First-principles data

orthorhombic BaKGe3Te (Cmcm) / r2SCAN+rVV10 / cell volume per atom: 32 Å³ per atom
trigonal NaGe2HO (P-3m1) / r2SCAN+rVV10 / m*_DOS,e: 0.21 m0 / m*e along the lightest axis: 0.07 m0 / electron effective mass in the heaviest direction: 2.74 m0 / vertical energy gap from the conduction band edge to the next band up: 0.11 eV / hole DOS mass: 1.48 m0 / minimum eigenvalue of the hole effective-mass tensor: 0.34 m0
tetragonal Zn4Mg2Lu (I4/mmm) / r2SCAN meta-GGA / cell volume per atom: 18 Å³ per atom
orthorhombic SnLaLiSe4 (Ama2) / r2SCAN+rVV10 / cell volume per atom: 27 Å³ per atom